Relaxed structures from a DFT study of the reaction In-O + HCl → In-Cl + H-O of one molecule with one In-O bond in amorphous In2O3

They can include metastable forms, forms that only their symmetry keeps from distorting, and reference structures, such as a clean host or a free molecule. Many lattices were held, and may come from another functional. Learned potentials proposed many of the starting structures, and made any amorphous part.

A cell of the film after the reaction (1 Cl, 1 H, 42 In and 63 O atoms), relaxed in r2SCAN+rVV10:
107
Lattice="11.1558 -0.2414 0.0175 -0.2444 11.0347 -0.1918 0.016 -0.192 11.0832" pbc="T T T"
O 7.707 5.858 0.051
O 2.179 7.404 0.08
O 10.432 3.713 0.166
In 4.264 0.87 0.283
O 0.395 1.039 0.394
O 2.452 10.367 0.505
In 6.486 9.828 0.637
O 5.02 8.13 0.686
In 6.535 4.343 0.939
O 2.036 4.716 0.916
In 8.838 7.463 0.922
O 2.706 2.165 1.007
In 9.691 10.674 0.971
O 5.379 2.521 1.078
In 0.781 6.397 1.238
H 5.963 2.081 1.741
O 8.219 9.373 1.846
O 4.886 10.634 1.751
In 9.501 3.272 1.911
O 5.07 5.241 2.092
In 1.712 0.709 2.22
In 3.61 3.732 2.153
O 10.48 7.17 2.295
In 3.645 8.87 2.281
O 9.988 1.399 2.389
Cl 7.367 1.213 2.738
O 7.79 4.118 2.686
O -0.143 10.507 2.733
O 7.889 6.922 2.892
O 1.99 7.613 2.862
O 10.786 4.433 3.056
O 2.838 10.654 3.405
O 4.143 2.327 3.62
In 6.037 6.282 3.633
In 0.39 8.735 3.595
In 5.165 0.568 3.863
O 1.162 1.896 3.938
O 2.808 4.633 3.856
O 4.5 7.728 3.854
In 7.935 8.857 3.939
In 9.749 6.029 3.989
In 10.309 0.854 4.336
In 0.962 3.925 4.506
O 6.19 10.141 4.46
In 7.275 3.352 4.584
In 2.697 6.6 4.65
O 9.801 8.014 4.805
O 5.763 4.792 5.088
O 8.788 10.441 5.053
O 0.623 6.055 5.179
O 6.892 7.531 5.337
In 2.312 0.306 5.427
In 4.176 3.427 5.415
O 8.6 5.036 5.427
O 1.223 9.268 5.436
O 6.054 1.854 5.465
O 8.881 2.182 5.518
In 5.234 8.83 5.744
O 0.272 0.498 6.057
In 7.533 0.516 6.309
O 2.846 2.078 6.343
O 3.774 10.432 6.348
O 2.89 5.1 6.376
O 3.667 7.611 6.366
In 10.199 9.413 6.411
O 0.267 3.505 6.506
In 9.368 3.743 6.927
In 7.931 6.439 6.894
In 1.019 5.401 7.33
In 2.189 8.85 7.25
O 6.403 9.859 7.321
In 4.529 5.96 7.391
O 4.722 3.841 7.588
In 11.104 1.375 7.709
O 9.088 8.037 7.737
O 9.289 -0.009 8.009
O 6.296 6.865 8.021
O 7.747 4.487 8.119
O 10.179 5.471 8.069
O 0.311 9.653 8.081
O 6.842 1.416 8.203
In 5.027 -0.004 8.341
In 3.021 2.715 8.271
O 1.423 7.183 8.278
O 9.849 2.656 8.734
In 7.894 9.428 8.78
In 6.152 3.286 8.95
O 2.865 9.945 8.897
O 1.439 1.497 9.116
In 10.745 7.506 9.128
O 1.911 4.228 9.2
O 4.095 6.913 9.251
O 4.416 1.711 9.456
In 8.456 1.367 9.568
In 9.223 4.599 9.871
In 0.986 10.517 9.91
In 6.087 6.67 10.133
O 5.218 10.246 10.099
O 5.17 4.675 10.343
In 3.124 5.475 10.417
O 7.507 8.198 10.406
In 3.541 8.633 10.359
O 7.674 3.036 10.557
O 10.507 9.014 10.681
O 8.326 -0.232 10.814
O 10.348 6.239 10.777
In 1.098 2.828 10.859

A cell of the film after the reaction (1 Cl, 1 H, 42 In and 63 O atoms), relaxed in r2SCAN+rVV10:
107
Lattice="11.1558 -0.2414 0.0175 -0.2444 11.0347 -0.1918 0.016 -0.192 11.0832" pbc="T T T"
O 2.509 10.645 -0.059
In 4.559 0.839 0.107
O 0.264 1.192 0.242
O 7.793 5.526 0.262
O 10.78 3.926 0.358
In 3.976 5.876 0.495
In 6.468 9.34 0.581
O 2.77 7.797 0.703
O 2.977 2.2 0.836
In 9.538 10.611 0.756
In 6.576 3.741 0.957
In 0.928 6.694 1.136
In 8.757 7.14 1.171
O 5.521 7.45 1.331
O 5.814 1.841 1.42
O 2.202 5.097 1.465
O 4.892 10.308 1.598
In 1.701 0.637 1.801
O 8.235 9.15 1.784
In 9.921 3 1.956
O 4.925 4.727 2.084
O 9.196 1.133 2.376
O 7.981 3.736 2.436
O 10.564 7.103 2.38
In 3.643 8.751 2.357
In 3.193 3.47 2.501
O 10.889 10.364 2.466
O 1.038 2.535 2.751
O 2.421 10.414 2.972
O 7.996 6.67 3.087
O 1.91 7.641 3.119
In 5.698 0.773 3.23
In 5.977 6.232 3.251
In 0.357 8.936 3.517
O 10.306 4.094 3.65
O 3.902 1.866 3.802
O 4.443 7.529 3.914
In 7.962 8.827 3.895
In 10.286 0.775 4.125
In 9.876 6.048 4.152
O 6.242 10.192 4.183
In 7.773 3.507 4.436
O 2.942 4.345 4.474
In 2.712 6.443 4.596
In 0.846 3.729 4.66
O 6.035 4.744 4.787
O 9.795 8.039 4.771
In 2.583 0.528 4.936
O 6.375 1.919 4.928
O 8.886 10.441 4.993
O 0.707 5.999 5.103
O 6.814 7.671 5.238
O 0.802 1.616 5.295
O 0.787 9.961 5.251
O 9.09 2.129 5.437
In 4.676 3.237 5.405
In 5.126 8.833 5.547
O 8.708 5.043 5.712
O 3.508 10.185 5.808
In 7.583 0.556 6.153
O 3.337 7.509 6.368
In 9.95 9.336 6.533
O 3.486 1.811 6.618
O 0.145 3.773 6.659
In 7.543 6.413 6.747
In 1.875 9.041 6.761
O 5.908 10.234 7.059
In 9.178 3.575 7.188
In 0.615 5.828 7.188
O 0.157 7.989 7.304
In 0.36 1.81 7.42
O 4.949 4.095 7.426
O 2.498 4.978 7.38
O 0.142 10.82 7.644
O 7.505 2.113 7.661
O 8.65 7.994 7.682
O 8.461 10.673 7.681
In 4.399 0.19 7.79
In 4.177 6.141 7.751
O 5.979 7.259 7.85
In 3.21 3.15 8.281
O 7.558 4.935 8.417
O 10.087 5.379 8.384
O 2.733 9.865 8.475
In 7.097 9.25 8.59
O 10.081 2.423 8.79
In 6.278 3.241 8.871
O 1.732 1.863 9.052
In 10.096 7.543 9.181
O 4.747 1.663 9.26
In 8.584 1.109 9.376
Cl 1.569 6.995 9.422
H 2.181 5.037 9.626
In 0.94 10.779 9.58
O 4.395 6.77 9.773
In 6.51 6.221 9.869
O 5.273 9.812 9.943
O 2.669 4.288 10.022
In 9.334 4.446 10.119
In 3.476 8.691 10.112
O 7.63 7.928 10.27
O 10.612 9.221 10.339
O 7.842 2.8 10.406
O 5.42 4.396 10.437
O 7.864 10.655 10.554
In 1.314 2.883 10.927
O 10.308 6.378 10.92

A cell of the film after the gas was taken out (42 In and 63 O atoms), relaxed in r2SCAN+rVV10:
105
Lattice="11.1558 -0.2414 0.0175 -0.2444 11.0347 -0.1918 0.016 -0.192 11.0832" pbc="T T T"
O 10.27 6.505 -0.081
O 2.379 10.457 -0.036
In 4.455 0.654 0.136
O 0.108 1.238 0.134
In 3.728 5.764 0.211
O 7.702 5.504 0.3
O 10.674 3.95 0.423
O 2.404 7.512 0.522
In 6.212 9.198 0.693
In 9.343 10.651 0.701
O 2.821 2.02 0.847
In 6.61 3.671 0.889
O 2.144 4.696 1.139
In 8.687 7.189 1.203
O 5.146 7.402 1.223
O 5.58 1.912 1.477
In 0.695 6.229 1.454
In 1.477 0.537 1.704
O 4.726 10.282 1.733
O 8.048 9.244 1.781
O 4.893 4.725 1.85
In 9.835 3.104 2.097
O 8.983 1.2 2.239
In 3.406 8.536 2.201
In 3.412 3.322 2.347
O 10.691 10.312 2.437
O 7.92 3.86 2.527
O 10.422 7.191 2.462
O 0.585 2.293 2.758
O 2.148 10.197 2.916
In 5.784 6.197 3.096
O 7.714 6.851 3.051
O 1.802 7.343 3.144
In 5.658 0.791 3.282
O 10.939 4.649 3.276
In 0.362 8.943 3.49
O 3.809 1.782 3.87
O 4.372 7.547 3.905
In 7.905 8.85 3.913
In 10.178 0.827 3.959
O 2.78 4.278 4.141
O 6.219 10.263 4.252
In 0.811 3.516 4.5
In 7.582 3.644 4.543
In 10.188 6.183 4.46
O 5.77 4.765 4.722
In 2.721 6.358 4.802
O 9.721 8.164 4.831
In 2.488 0.374 4.86
O 9.475 2.661 4.948
O 6.33 1.971 5.001
O 8.804 10.633 4.969
O 0.779 1.464 5.284
O 0.754 9.772 5.412
In 4.363 3.336 5.497
O 6.934 7.889 5.523
In 5.113 8.893 5.526
O 8.76 5.156 5.698
O 0.83 6.705 5.785
O 3.465 10.233 5.762
In 7.393 0.488 6.19
O 3.647 7.661 6.474
In 9.893 9.583 6.502
O 0.522 3.832 6.554
O 3.026 5.087 6.609
O 3.256 1.945 6.799
In 1.864 8.717 6.783
In 7.905 6.639 6.914
In 9.559 3.637 7.034
O 5.763 10.291 7.166
In 0.862 1.881 7.401
O 7.894 2.211 7.44
O 5.14 3.969 7.476
In 4.555 6.116 7.556
O 8.297 10.586 7.619
In 1.228 5.527 7.708
In 4.215 0.217 7.777
O 9.243 7.994 7.76
O 0.17 -0.022 7.929
O 6.257 7.292 8.039
O 10.382 5.313 8.38
O 2.576 9.926 8.4
O 7.747 5.018 8.51
O 1.375 7.568 8.561
O 10.382 2.468 8.684
In 3.575 3.135 8.707
In 6.588 3.184 8.759
In 6.972 9.371 8.786
In 8.946 1.09 9.223
O 1.974 1.741 9.206
O 4.932 1.555 9.3
In 10.513 7.465 9.308
O 2.185 4.482 9.433
O 4.238 6.692 9.566
In 0.87 10.79 9.583
In 6.459 6.199 9.924
In 3.091 8.479 9.917
In 9.339 4.514 10.081
O 5.062 9.655 10.055
O 7.961 2.754 10.336
O 5.321 4.266 10.256
O 7.5 7.946 10.417
O 10.589 9.223 10.421
O 8.065 -0.284 10.526
In 1.215 2.973 10.81

A cell of the film with the gas or its products, at a minimum along the reaction's path (1 Cl, 1 H, 42 In and 63 O atoms), relaxed in r2SCAN+rVV10:
107
Lattice="11.0114 0.0667 -0.1634 0.0667 11.1429 -0.1316 -0.1634 -0.1316 11.095" pbc="T T T"
O 8.621 8.197 -0.212
O 6.404 5.662 0.016
In 4.251 9.723 0.027
O 0.206 7.723 0.129
O 3.569 0.708 0.339
In 6.2 3.619 0.257
In 10.003 3.326 0.514
O 4.084 4.068 0.452
O 1.098 10.293 0.47
In 7.497 0.783 0.625
O 3.028 8.076 0.781
In 4.486 6.233 0.995
O 0.996 2.211 1.08
In 10.198 6.393 1.175
In 7.131 8.439 1.233
In 2.152 4.011 1.308
O 6.202 2.054 1.722
O 7.556 10.392 1.783
Cl 10.045 0.599 1.949
In 1.327 8.807 1.92
O 0.172 4.5 1.978
O 4.803 10.122 2.015
In 4.403 1.029 2.265
O 5.65 7.384 2.28
O 8.857 3.089 2.42
O 3.179 5.521 2.538
H 9.221 2.185 2.555
O 3.018 2.653 2.744
O 8.996 5.884 2.837
O 6.193 4.521 2.942
O 0.467 7.068 2.874
In 1.256 1.494 3.047
O 8.121 8.225 3.113
O 10.762 9.537 3.34
In 8.706 10.271 3.49
In 7.027 6.323 3.638
In 4.719 8.824 3.634
In 7.109 2.754 3.743
In 4.35 3.934 3.708
In 10.161 4.38 3.691
O 2.626 8.487 3.667
O 2.485 0.086 3.841
In 2.104 6.445 4.115
O 5.147 1.977 4.223
In 9.882 7.602 4.185
O 0.272 2.62 4.469
O 8.034 0.989 4.556
O 5.563 7.264 4.94
In 1.356 9.78 4.894
O 5.4 10.268 4.965
O 8.723 3.631 5.082
O 3.157 4.752 5.133
O 0.426 5.456 5.181
O 8.305 6.647 5.407
In 3.943 0.643 5.491
O 8.394 9.52 5.497
In 9.702 1.836 5.723
O 6.129 4.483 5.821
O 0.006 0.071 6.012
In 1.526 3.672 6.006
O 0.033 8.294 5.985
O 2.652 7.187 6.113
In 6.913 -0.023 6.249
O 2.696 2.029 6.316
In 4.453 5.944 6.322
In 6.93 7.996 6.442
O 2.671 10.364 6.457
In 8.2 4.957 6.668
In 9.969 9.917 6.936
In 0.79 6.616 7.069
O 5.348 1.134 7.188
O 8.702 0.629 7.26
O 0.034 2.655 7.259
In 1.397 0.884 7.527
In 5.847 3.149 7.494
O 4.951 7.578 7.607
In 3.206 8.722 7.644
O 6.681 9.663 7.597
O 1.773 4.778 7.833
O 10.065 5.667 7.772
O 7.9 3.296 7.922
O 4.696 4.8 8.067
O 7.37 6.492 8.077
O 9.386 8.685 8.507
O 1.442 7.919 8.589
O 0.369 10.889 8.819
In 0.08 4.035 8.94
In 8.737 1.677 9.025
O 2.463 1.923 9.151
O 3.493 10.088 9.168
In 4.417 0.809 9.319
In 5.617 6.464 9.291
In 9.036 6.717 9.327
In 3.28 4.034 9.431
O 5.232 2.708 9.526
In 7.292 9.485 9.5
O 10.52 2.398 9.794
O 3.689 6.177 10.047
In 10.458 9.578 10.104
O 8.77 10.96 10.075
In 1.797 6.896 10.324
O 5.997 10.986 10.281
O 1.413 4.742 10.507
O 5.745 8.292 10.538
In 1.415 0.778 10.642
O 9.532 5.109 10.579
O 7.932 2.489 10.86

A cell of the film after the reaction (1 Cl, 1 H, 42 In and 63 O atoms), relaxed in r2SCAN+rVV10:
107
Lattice="11.0114 0.0667 -0.1634 0.0667 11.1429 -0.1316 -0.1634 -0.1316 11.095" pbc="T T T"
O 6.443 5.579 -0.007
In 4.382 9.724 0.032
O 8.793 7.697 0.077
O 0.337 7.774 0.142
In 6.202 3.535 0.196
O 3.552 0.658 0.36
In 10.028 3.23 0.539
O 4.105 4.007 0.471
In 7.534 0.741 0.616
O 0.917 10.426 0.578
O 3.087 8.169 0.77
In 4.551 6.132 1.037
O 1.042 2.222 1.101
In 10.211 6.409 1.112
In 7.226 8.334 1.247
In 2.166 4.023 1.343
O 7.855 10.26 1.611
O 6.218 1.992 1.703
In 1.338 8.839 1.893
O 0.161 4.505 1.977
O 4.993 10.152 2.007
H 8.242 4.422 2.096
Cl 9.857 1.033 2.18
O 8.599 3.514 2.183
In 4.374 1.028 2.274
O 5.661 7.365 2.261
O 3.185 5.527 2.552
O 3.023 2.668 2.792
O 8.99 5.958 2.856
O 0.45 7.1 2.866
O 6.166 4.523 2.952
In 1.248 1.515 3.072
O 8.012 8.258 3.239
O 10.743 9.598 3.301
In 8.705 10.273 3.493
In 7.137 2.68 3.629
In 4.723 8.828 3.594
In 10.156 4.391 3.666
In 6.984 6.317 3.698
O 2.623 8.506 3.653
O 2.491 0.085 3.806
In 4.367 3.918 3.8
In 2.079 6.46 4.102
O 5.167 1.958 4.223
In 9.853 7.614 4.172
O 0.279 2.665 4.495
O 7.979 0.953 4.563
O 5.512 7.275 4.948
In 1.328 9.785 4.878
O 5.359 10.265 4.95
O 8.687 3.595 4.998
O 3.111 4.765 5.148
O 0.389 5.479 5.176
O 8.282 6.633 5.426
In 3.914 0.641 5.485
O 8.39 9.515 5.543
In 9.679 1.827 5.697
O 6.068 4.506 5.808
O -0.024 0.076 5.993
In 1.486 3.684 6.033
O -0.002 8.306 5.988
O 2.611 7.2 6.106
In 6.878 -0.024 6.219
O 2.658 2.028 6.308
In 4.406 5.956 6.338
In 6.905 7.991 6.435
O 2.637 10.371 6.453
In 8.19 4.925 6.629
In 9.955 9.902 6.975
In 0.756 6.609 7.068
O 5.312 1.132 7.171
O 8.673 0.609 7.255
O -0.025 2.652 7.285
In 1.348 0.882 7.519
In 5.81 3.149 7.462
O 6.557 9.675 7.545
O 4.916 7.56 7.632
In 3.181 8.724 7.627
O 10.036 5.649 7.744
O 7.87 3.277 7.875
O 1.74 4.769 7.859
O 4.657 4.79 8.073
O 7.338 6.45 8.05
O 1.43 7.898 8.587
O 9.242 8.648 8.606
O 0.331 10.775 8.749
In 8.763 1.676 8.991
In 0.056 4.041 9.006
O 2.435 1.863 9.147
O 3.522 10.036 9.185
In 4.385 0.778 9.274
In 5.628 6.435 9.291
In 8.971 6.607 9.33
In 3.271 4.008 9.448
In 7.274 9.559 9.405
O 5.184 2.681 9.487
O 10.566 2.304 9.805
O 3.749 6.165 10.117
In 10.479 9.544 10.104
O 8.781 10.921 10.057
In 1.877 6.919 10.33
O 5.98 11.002 10.271
O 1.478 4.742 10.524
O 9.675 4.979 10.487
O 5.944 8.285 10.493
In 1.404 0.768 10.668
O 7.927 2.43 10.79

A cell of the film after the gas was taken out (42 In and 63 O atoms), relaxed in r2SCAN+rVV10:
105
Lattice="11.0114 0.0667 -0.1634 0.0667 11.1429 -0.1316 -0.1634 -0.1316 11.095" pbc="T T T"
O 6.379 5.595 -0.041
In 4.404 9.746 0.025
O 8.765 7.842 0.082
In 6.129 3.565 0.217
O 0.337 7.829 0.199
O 3.455 0.586 0.457
O 4.039 4.03 0.482
In 9.932 3.342 0.569
O 0.787 10.522 0.611
In 7.584 0.844 0.665
O 3.08 8.247 0.775
In 4.538 6.165 1.04
O 0.813 2.161 1.248
In 10.108 6.535 1.188
In 7.225 8.608 1.298
In 2.103 3.97 1.387
O 8.291 10.419 1.594
O 6.153 1.988 1.678
In 1.368 8.967 1.871
O 0.169 4.666 1.971
O 5.271 10.114 1.958
O 5.74 7.396 2.225
In 4.35 0.977 2.338
O 9.019 2.712 2.35
O 3.124 5.577 2.511
O 2.951 2.633 2.809
O 6.151 4.456 2.894
O 8.935 5.811 2.869
O 0.284 7.42 2.957
In 1.145 1.229 3.084
O 8.233 8.299 3.165
O 0.126 10.39 3.297
In 7.224 2.642 3.528
In 8.995 10.276 3.526
In 10.099 4.184 3.56
In 6.96 6.26 3.603
O 2.631 8.521 3.62
In 4.734 8.843 3.571
O 2.762 0.091 3.78
In 4.359 3.857 3.789
In 1.995 6.479 4.04
O 5.234 1.941 4.228
In 9.783 7.359 4.322
O 8.094 0.907 4.51
O 0.297 2.538 4.49
O 5.493 7.257 4.881
In 1.411 9.777 4.916
O 8.667 3.585 5.04
O 5.397 10.232 4.965
O 3.058 4.762 5.085
O 0.295 5.497 5.092
O 8.15 6.607 5.419
In 3.976 0.655 5.528
O 8.463 9.503 5.534
In 9.703 1.816 5.711
O 6 4.514 5.8
O 0.007 8.332 5.904
In 1.48 3.647 5.991
O 0.024 0.052 6.077
O 2.582 7.215 6.054
In 6.941 -0.019 6.157
In 4.36 5.95 6.291
O 2.708 2.039 6.384
In 6.827 8.004 6.407
O 2.678 10.383 6.478
In 8.143 4.919 6.637
In 0.762 6.602 7.042
In 9.973 9.914 7.015
O 5.369 1.126 7.185
O 8.681 0.641 7.26
O -0.015 2.664 7.292
In 5.75 3.168 7.455
O 6.587 9.7 7.508
In 1.364 0.89 7.572
O 4.9 7.567 7.585
In 3.171 8.72 7.644
O 10.005 5.698 7.735
O 1.709 4.777 7.81
O 7.804 3.317 7.908
O 7.312 6.481 8.048
O 4.604 4.826 8.067
O 1.433 7.875 8.572
O 9.232 8.691 8.621
O 0.336 10.795 8.818
In 8.728 1.745 8.99
In 0.029 4.091 8.996
O 2.41 1.87 9.221
O 3.579 10.048 9.169
In 4.379 0.8 9.293
In 5.596 6.468 9.281
In 8.921 6.661 9.348
In 7.235 9.638 9.387
O 5.121 2.713 9.485
In 3.238 4.039 9.459
O 10.518 2.395 9.84
O 8.739 11.016 10.025
O 3.712 6.227 10.125
In 10.369 9.583 10.181
In 1.829 6.931 10.362
O 5.917 -0.076 10.468
O 1.455 4.727 10.52
O 9.644 5.088 10.525
O 5.958 8.336 10.496
In 1.312 0.83 10.715
O 7.867 2.533 10.79

A cell of the film with the gas or its products, at a minimum along the reaction's path (1 Cl, 1 H, 42 In and 63 O atoms), relaxed in r2SCAN+rVV10:
107
Lattice="11.0326 0.1189 -0.1211 0.1202 11.4034 -0.1366 -0.1226 -0.1391 10.7845" pbc="T T T"
In 6.125 0.339 -0.067
In 10.356 6.835 0.009
O 10.623 11.512 -0.025
O 9.861 3.371 0.24
In 4.771 6.598 0.258
In 0.551 9.581 0.354
O 1.271 7.564 0.602
O 3.82 2.851 0.69
O 6.295 4.239 0.732
In 2.294 4.353 0.728
O 4.219 11.422 0.677
In 7.993 2.891 0.773
O 9.679 8.751 0.849
O 6.642 7.221 1.047
O 7.051 10.133 1.033
In 0.075 1.814 1.196
O 4.122 8.447 1.388
O 9.183 6.101 1.48
O 6.738 1.448 1.705
O 3.422 5.803 2.008
In 5.227 2.878 2.222
O 0.912 3.832 2.214
O 1.672 9.87 2.235
In 2.267 7.709 2.419
In 8.326 11.004 2.402
O 9.716 1.176 2.514
In 7.209 5.587 2.49
In 5.918 8.743 2.457
In 3.384 11.299 2.599
O 1.531 1.255 2.708
O 8.399 3.763 2.72
In 10.271 5.032 2.876
In 9.542 8.035 2.902
O 0.388 6.833 3.379
O 4.253 1.599 3.532
O 7.686 8.962 3.488
O 9.893 10.078 3.536
In 0.482 11.186 3.512
O 4.977 10.246 3.628
O 5.713 4.292 3.718
O 5.865 6.945 3.675
In 1.654 2.993 4.007
O 8.693 6.337 3.99
In 4.152 5.787 4.092
In 9.022 2.326 4.176
O 7.733 0.54 4.388
O 3.046 7.656 4.413
O 10.628 3.786 4.542
O 2.522 10.978 4.713
In 5.707 0.686 4.763
O 2.281 4.899 4.751
H 1.927 10.315 5.119
O 10.524 0.937 5.228
In 7.315 7.501 5.18
In 1.225 6.673 5.416
In 4.05 9.386 5.378
Cl 0.59 9.036 5.544
In 9.216 10.818 5.661
O 2.337 2.29 5.814
O 8.194 3.193 5.886
In 6.221 4.159 5.889
O 5.543 2.231 6.157
In 9.641 4.786 6.319
O 4.561 5.404 6.252
O 8.343 8.989 6.275
O 5.105 11.024 6.337
O 5.693 8.321 6.377
O 7.526 5.806 6.465
O 10.485 6.664 6.475
In 2.621 4.264 6.826
In 0.605 1.641 6.935
In 3.928 1.335 7.192
O 3.176 8.974 7.209
O 7.779 0.269 7.279
O 0.507 3.762 7.342
O 2.293 6.296 7.311
In 6.625 9.969 7.505
O 10.502 10.458 7.482
In 4.378 7.159 7.617
In 9.705 8.28 7.731
In 7.825 2.317 7.852
O 2.072 0.509 7.963
In 1.506 9.881 7.983
O 10.007 1.768 8.192
O 3.295 3.029 8.284
O 6.317 3.772 8.317
O 8.968 4.254 8.323
In 7.411 5.578 8.58
O 8.305 9.597 8.942
O 0.397 8.26 9.05
In 9.255 0.023 9.143
In 10.732 3.536 9.191
O 5.894 6.799 9.158
O 4.752 1.201 9.306
In 1.753 6.621 9.303
O 8.807 7.006 9.294
O 5.71 9.78 9.437
O 3.511 7.646 9.548
In 4.795 3.426 9.696
O 7.652 1.354 9.878
O 3.442 5.093 10.035
O 2.031 10.372 10.001
In 2.764 1.039 10.099
O 0.576 5.138 10.194
In 7.485 8.407 10.424
In 3.865 9.46 10.391
O 1.244 2.369 10.454

A cell of the film after the reaction (1 Cl, 1 H, 42 In and 63 O atoms), relaxed in r2SCAN+rVV10:
107
Lattice="11.0326 0.1189 -0.1211 0.1202 11.4034 -0.1366 -0.1226 -0.1391 10.7845" pbc="T T T"
In 6.129 0.335 -0.06
In 10.354 6.841 0.012
O 10.61 11.5 -0.034
O 9.854 3.364 0.251
In 4.769 6.6 0.256
In 0.55 9.584 0.371
O 1.267 7.565 0.599
O 3.801 2.852 0.7
O 6.288 4.243 0.731
In 2.278 4.355 0.73
O 4.218 11.415 0.654
In 7.989 2.877 0.792
O 9.678 8.756 0.863
O 6.636 7.226 1.043
O 7.052 10.134 1.035
In 0.053 1.785 1.212
O 4.122 8.447 1.371
O 9.172 6.105 1.476
O 6.711 1.455 1.704
O 3.414 5.799 2.016
In 5.22 2.894 2.224
O 0.893 3.843 2.209
O 1.696 9.858 2.246
In 2.274 7.705 2.411
In 8.349 10.983 2.405
O 9.676 1.173 2.508
In 7.202 5.594 2.484
In 5.905 8.749 2.463
In 3.396 11.321 2.563
O 1.489 1.24 2.723
O 8.382 3.768 2.729
In 10.249 5.03 2.87
In 9.543 8.034 2.917
O 0.386 6.83 3.379
O 4.263 1.605 3.528
O 7.684 8.964 3.481
O 9.908 10.068 3.563
O 4.942 10.229 3.639
In 0.56 11.104 3.627
O 5.707 4.297 3.724
O 5.862 6.94 3.66
In 1.605 3.002 3.998
O 8.687 6.338 3.994
In 4.149 5.786 4.097
In 9.015 2.309 4.175
O 7.724 0.52 4.389
O 3.045 7.646 4.412
O 10.613 3.79 4.541
O 2.539 11.079 4.65
In 5.7 0.67 4.757
O 2.273 4.875 4.769
H 2.525 0.59 5.169
O 10.511 0.943 5.243
In 7.29 7.505 5.175
In 1.21 6.691 5.409
In 3.921 9.429 5.387
Cl 0.715 9.092 5.541
In 9.21 10.807 5.66
O 2.318 2.167 5.761
O 8.194 3.19 5.886
In 6.224 4.159 5.884
O 5.558 2.226 6.154
O 4.559 5.399 6.249
In 9.634 4.789 6.309
O 5.659 8.339 6.343
O 8.334 8.978 6.272
O 5.066 11.032 6.333
O 7.518 5.809 6.463
O 10.484 6.665 6.473
In 2.617 4.266 6.816
In 0.585 1.626 6.967
O 7.759 0.26 7.278
In 4.001 1.349 7.273
O 0.523 3.742 7.338
O 2.29 6.302 7.299
O 3.203 8.998 7.273
In 6.604 9.952 7.486
O 10.487 10.458 7.474
In 4.381 7.166 7.606
In 9.7 8.276 7.725
In 7.818 2.313 7.851
O 2.09 0.519 7.972
In 1.493 9.891 7.974
O 9.991 1.765 8.21
O 3.306 3.052 8.267
O 6.315 3.769 8.326
O 8.974 4.258 8.311
In 7.412 5.577 8.58
O 8.292 9.584 8.934
O 0.39 8.262 9.045
In 9.233 0.009 9.143
O 5.896 6.805 9.149
In 10.721 3.536 9.202
O 4.749 1.228 9.336
In 1.744 6.624 9.29
O 8.808 7.002 9.297
O 5.702 9.796 9.426
O 3.51 7.626 9.547
In 4.794 3.444 9.717
O 7.646 1.351 9.879
O 3.433 5.09 10.043
O 2.019 10.371 10.003
In 2.747 1.036 10.116
O 0.571 5.141 10.186
In 7.484 8.406 10.427
In 3.857 9.451 10.362
O 1.226 2.363 10.464

A cell of the film after the reaction (1 Cl, 1 H, 42 In and 63 O atoms), relaxed in r2SCAN+rVV10:
107
Lattice="11.1558 -0.2414 0.0175 -0.2444 11.0347 -0.1918 0.016 -0.192 11.0832" pbc="T T T"
In 3.282 5.66 -0.082
O 10.147 6.325 -0.098
O 8.268 0.232 0.131
O 10.343 3.496 0.077
O 7.574 5.743 0.16
O 0.252 0.996 0.258
In 4.34 0.975 0.271
O 2.55 10.413 0.28
In 6.489 9.834 0.474
In 9.696 10.299 0.645
O 4.881 8.151 0.654
O 2.668 2.233 0.839
In 6.503 4.09 1.044
In 8.649 7.309 1.057
In 0.694 6.418 1.361
O 5.44 2.345 1.457
O 2.285 5.012 1.596
O 5.065 10.74 1.726
In 9.439 3.016 1.826
O 8.133 9.271 1.798
In 1.407 1.075 2.128
In 3.614 9.245 2.146
O 10.452 7.531 2.201
O 5.08 5.079 2.275
In 3.715 3.43 2.393
O 1.978 7.887 2.449
O 10.65 10.513 2.504
O 7.907 4.146 2.63
O 10.681 4.752 2.65
O 10.919 2.133 2.935
O 7.876 6.867 3.015
O 8.29 1.515 3.097
O 2.299 10.696 3.053
In 6.237 0.987 3.307
In 0.425 9.154 3.349
O 2.177 2.607 3.554
In 5.981 6.242 3.719
O 4.498 7.949 3.67
In 9.802 6.194 3.871
O 4.55 2.039 3.964
In 7.988 8.853 3.961
In 0.717 3.922 4.104
In 10.038 0.763 4.243
O 6.406 10.263 4.291
In 2.599 7.21 4.364
In 7.945 3.325 4.555
O 0.794 6.05 4.692
O 9.919 8.088 4.738
In 2.879 0.933 4.909
Cl 3.459 4.944 4.87
O 1.505 8.851 5.018
O 6.42 4.737 5.233
O 8.931 10.32 5.248
O 0.756 0.825 5.288
O 6.739 7.549 5.315
O 6.65 1.874 5.407
In 5.124 9.033 5.444
O 9.145 4.978 5.511
O 9.218 2.047 5.789
In 5.041 3.11 5.752
O 3.709 10.588 6.077
O 0.447 3.672 6.241
O 3.632 7.699 6.324
In 7.698 0.379 6.464
O 3.298 2.196 6.538
In 0.63 5.831 6.742
In 7.642 6.065 6.663
In 10.083 9.035 6.661
In 2.13 9.267 6.874
In 0.439 1.523 7.189
In 9.637 3.582 7.17
O 6.094 9.819 7.156
In 4.358 6.188 7.508
O 0.648 7.793 7.517
O 0.392 10.475 7.523
O 4.92 4.129 7.639
O 8.916 7.552 7.551
O 2.423 5.307 7.651
O 8.658 10.439 7.961
O 7.91 4.404 8.14
O 6.289 6.85 8.108
O 6.87 1.388 8.178
In 4.927 0.077 8.25
In 3.13 3.054 8.374
O 10.586 5.142 8.444
In 7.438 8.77 8.379
O 10.131 2.074 8.551
H 2.13 5.182 8.603
O 2.851 9.879 8.692
O 1.641 1.612 8.958
In 6.239 3.24 9.024
O 4.522 1.813 9.42
In 0 7.351 9.445
In 8.557 1.076 9.487
O 4.056 6.801 9.479
In 1.054 10.668 9.642
O 2.169 4.192 9.818
In 9.134 4.556 9.996
O 5.175 10.254 9.99
O 10.729 9.021 10.24
In 6.04 6.582 10.26
In 3.446 8.631 10.261
O 7.483 8.155 10.379
O 7.731 2.9 10.516
O 5.207 4.568 10.486
In 0.993 2.724 10.666
O 1.754 7.089 10.71
